First-principles data

PBEsol on r2SCAN+rVV10 geometries gives a free-standing (111) film of 5 cation layers cut from cubic (Fm-3m) ZrO2 (with 2 × (O replaced by NH) on each face per 45 Å² cell) (remark: not checked against measurements; the film left that phase as it relaxed, and what it became depends on the search) an excess energy normalised to surface area, averaged over both sides, taking the crystal and free NH$_3$ and H$_2$O at 0 K as zero of 1.604 J/m² and a formation energy relative to bulk monoclinic P21/c and gas-phase NH$_3$ and H$_2$O at 0 K of 590.8 meV per cation. ωB97M-V/C-PCM//B3LYP-D4 gives the aqueous cleavage of the Si-N bond of Si(NH2)2(OH)-N(SiH3)2 (a cluster model of silicon nitride) by H2F3⁻ (3 further explicit waters, etchant at 1 mol/L, associative path) (remark: this method missed its lab check; probably overstates the barrier, as another protonated group would leave first; ωB97M-V's Si-N barriers are far below those from measured etch rates) a ΔG‡(25 °C, largest rise from reactants or any earlier minimum) of 86.2 kJ/mol and a log10(k$_{Eyring}$/s⁻¹) per bond at 25 °C with 1 mol/L etchant of -2.3. transition-state theory on r2SCAN+rVV10 predicts that the etch step (*Ge)(*GeH)2GeCl + HF(g) → (*Ge)(*GeH)GeClF + *GeH2 (HF breaking the Ge-Ge chain bond) on (110)-oriented germanium in which every top surface atom carries one H atom (cell area 1.36 nm²) (remark: this method missed its lab check on barriers) has a log10(r/s⁻¹) for barrier crossing per vacant site from the gas at 1 Torr and 25 °C of -29.8, a log10(r/s⁻¹) for barrier crossing per vacant site from the gas at 1 Torr and 250 °C of -15.7, a log10(r/s⁻¹) for barrier crossing per vacant site from the gas at 1 Torr and 600 °C of -8.0, a log₁₀ of the surface reaction rate constant k (s⁻¹) from the adsorbed state at 25 °C of -25.3, a log₁₀ of the surface reaction rate constant k (s⁻¹) from the adsorbed state at 250 °C of -9.2 and a log₁₀ of the surface reaction rate constant k (s⁻¹) from the adsorbed state at 600 °C of -0.6. r²SCAN gives an additional N atom in a-TiN (single supercell, highest saddle of the minimax percolating path, d(N) = 1.72 Å, d(Ti) = 1.92, 2.04, 2.14 Å, ZPE-uncorrected) (remark: not checked against measurements; exchange with the host's own atoms wasn't searched, and may be easier; for H in metallic glasses such barriers are mostly above the measured ones; a learned potential made the glass) a permeation activation energy (per atom, referenced to gas-phase N$_2$) of 0.95 eV. r2SCAN on r2SCAN+rVV10 geometries gives one Ne atom in LaAlO$_3$ glass (remark: not checked against measurements; a learned potential made the glass; in some cells the top is approximate, as no saddle converged, or a structure isn't fully relaxed, or a lower site may be missing) a migration barrier from the lowest-energy site to the highest saddle point on the most favorable path through the glass, median across 5 simulation cells of 1.53 eV. DD-r2SCAN predicts that Hf on La's site next to Y on La's site in hexagonal La2O3 in P-3m1 (in its lowest form at each charge) (remark: not checked against measurements) has a V$_{rel}$ (q = +1, E$_F$ = VBM) of -10.5 Å^3, a V$_{rel}$ (q = +1, E$_F$ = CBM) of -10.0 Å^3, a change in formation energy per unit tensile biaxial strain in the (001) plane for charge state +1 with the Fermi level at the valence band maximum of 238 meV/%, a dE_f/dε for uniaxial stress ∥ [100] (ε > 0 in tension, q = +1, E$_F$ = E$_{VBM}$, min. over orientations) of 42 meV/% and a strain coefficient of the formation energy (tension positive) for uniaxial loading along [100] with free lateral relaxation, most positive over orientations, charge +1, Fermi level at E$_V$ of 51 meV/%. r2SCAN molecular dynamics predicts that the recoil ejection of F from the surface of initially bare Mo(110), then modified (added F: 14.3 per nm²) (kick along the outward normal to the F atom, which has 2 F-Mo bonds to the surface and is outermost, 0.84 nm² cell at 0 K) (remark: this method missed its lab check on differences between elements' cohesive energies; from the kinematics of one elastic head-on hit from behind, so not a sputtering threshold) has a min. He ion impact energy for threshold recoil of 9.30 eV, a min. Ne ion impact energy for threshold recoil of 5.35 eV, a min. Ar ion impact energy for threshold recoil of 6.12 eV, a min. Kr ion impact energy for threshold recoil of 8.87 eV, a min. Xe ion impact energy for threshold recoil of 12.1 eV and a minimum electron kinetic energy needed to reach the recoil threshold of 44.4 keV. RPBE//r2SCAN+rVV10 predicts that the reaction AsH3(g) → AsH2* + H* (dissociative adsorption; AsH2 goes to the Si atom and H to the Ge atom) at the two atoms of one dimer (bare Si and bare Ge) on clean 2×1 surface of pseudomorphic Si$_{0.5}$Ge$_{0.5}$(001) with the Si in-plane lattice parameter (in-plane strain −2.0%) (2.36 nm² supercell) (remark: not checked against measurements; one random arrangement of the alloy) has a ΔE$_{ads}$ before reaction (negative if bound) of -0.36 eV and an energy of the product relative to the separated reactants of -1.24 eV. r2SCAN-D4/SMD//B3LYP-D4 gives aqueous Si–N bond cleavage by H$_3$PO$_4$ at a Si(OH)-NH corner site of the Si$_4$(NH)$_6$ cage model of silicon nitride (other corners H-terminated) (3 additional explicit water molecules, 1 M etchant, associative mechanism) (remark: this method missed its lab check) a relative free energy ΔG of the adduct IM1 at 25 °C (separated reactants taken as zero) of -34.6 kJ/mol, a second-intermediate free energy referenced to the free reactants (adduct, 25 °C) of -38.4 kJ/mol, a free energy of the hydrogen-transfer transition state TS2 with respect to the isolated reactants at 25 °C of -41.4 kJ/mol and a Gibbs free energy change for forming the third intermediate (adduct) from the isolated reactants at 25 °C of -42.3 kJ/mol. PBEsol at r2SCAN's lattice gives a defect pair of antisite Si on the C sublattice and vanadium incorporated on the Si sublattice in 4H-carborundum (4H, q = -1, point group C3v) a mean separation of the defect's silicon atom from 3 neighbouring silicon atoms of 2.191 Å. PBEsol on HSE06 geometries predicts that Sn on Hf's site next to interstitial Cu in monoclinic HfO2 in P21/c (charge 0, spin 1/2, about C1 symmetry, nucleus: O with 2 Hf at 2.02 to 2.10 Å and 1 Sn at 2.15 Å, 2.15 Å from the atom with the most spin) (remark: this charge is never the stable one) has a Fermi contact hyperfine coupling a$_{iso}$ of ¹⁷O of -74.5 MHz, an axial component of the ¹⁷O hyperfine tensor, (A∥ − A$_{iso}$)/2 of -11.6 MHz, an electric quadrupole interaction constant eQV_zz/h of O-17 of 1.72 MHz and an integrated spin magnetization in the atom's Voronoi volume of 0.079 electrons. RPBE//rev-vdW-DF2 predicts that N$_2$O* → N$_2$* + O* on Ir(111) with 2.5 Me-amd per nm² (1.61 nm² cell, Me-amd: N,N'-dimethylacetamidinate) has an activation energy from the adsorbed reactant of 0.05 eV, a reverse activation barrier from the separately adsorbed products of 1.99 eV and an E$_{TS}$ − E(gas-phase reactant) of 0.00 eV. TASK predicts that V_O near the interface of amorphous Al$_2$O$_3$ deposited on monolayer WSe$_2$ (d = 4.3 Å from interface 2 into a-Al$_2$O$_3$, local coordination 3 × Al) (remark: one site in one model; a metastable level in HSE06; the same calculation in HSE06 missed its lab check) has an ε(+1/0) − E$_{VBM}$ (monolayer WSe$_2$) of 1.44 eV. harmonic transition-state theory on rev-vdW-DF2 gives the reaction Mo(NH2)I4* → Mo(NH)I4* + H* on Mo/N-terminated β-Mo2N(001) (remark: this method missed its lab check on barriers; close to its periodic image, so may depend on the cell's size) a log10 k$_f$(200 °C) in s⁻¹ of 1.8, a log10 k$_f$(300 °C) in s⁻¹ of 3.8 and a log10 k$_f$(400 °C) in s⁻¹ of 5.3. rev-vdW-DF2 gives the band of the antisymmetric N-C stretch of CH3 bonded to N (the highest in wavenumber of 3 such; one mode per cell) at the reacting site after the step Ti(NMe2)4 → Ti(NMe2)3* + NMe2* on bare Ru(0001) (1.0 nm² cell) (remark: not checked against measurements; the product may have lower forms) an IR intensity per cell with the field normal to the surface of 1.8 km/mol. LAK ΔSCF on r2SCAN geometries predicts that an In atom (neighbours O at 2.06, 2.08, 2.08, 2.17 and 2.18 Å; nearest metal In at 3.27 Å; 2.61 Å from the defect) at interstitial H (charge +1; as a hydroxyl; nearest metals In at 2.5 Å, In at 2.6 Å, In at 2.7 Å, Ga at 2.8 Å and Ga at 2.8 Å) in a-InGaO (In:Ga = 1:1) (remark: not checked against measurements; a learned potential made the glass; includes a lasting rearrangement of the glass; without the cell's charged background, about 0.2 eV higher per unit of positive charge) has an In 3d core-level binding energy shift relative to the In average in the defect-free film of 0.27 eV.